Calculated properties

We ran r²SCAN on tetragonal Ba₂Pt₃Sn₄Zn [P-4m2] and found that its density of states at the Fermi level is 0.45 per eV per atom.
We ran r²SCAN on orthorhombic B₃IrTa [Cmcm] and found that its density of states at the Fermi level is 0.24 per eV per atom.